Calculated properties

Q: What does r2SCAN+rVV10 give for a freestanding ZrO2 membrane with (010) faces and 6 cation layers, derived from the monoclinic P21/c polymorph (with 2 HCl taken up on each face per 27 Å² cell) (remark: not checked against measurements; sensitive to the arrangement of H; the k-mesh can miss a band edge)?
A: The mean IE of the two faces is 7.93 eV, the depth of the conduction band minimum below the vacuum level, averaged over both faces is 4.37 eV and the calculated bandgap energy (counting any surface states) is 3.6 eV.

Task: estimate the r2SCAN+rVV10 result for a freestanding HfO2 membrane with (-111) faces and 5 cation layers, derived from the monoclinic P21/c polymorph (bare) (remark: not checked against measurements; the k-mesh can miss a band edge).
Answer: mean IE of the two faces 6.84 eV, depth of the conduction band minimum below the vacuum level, averaged over both faces 2.62 eV and calculated bandgap energy (counting any surface states) 4.2 eV

Task: estimate the one-shot HSE06 on r2SCAN+rVV10 orbitals and geometries result for a freestanding Hf0.5Zr0.5O2 membrane with (001) faces and 6 cation layers, derived from the monoclinic P21/c polymorph (Hf and Zr in alternate planes, at +3% biaxial strain, bare) (remark: this method missed its lab check; the k-mesh can miss a band edge).
Answer: ionization energy from the bulk VBM averaged over both surfaces 8.20 eV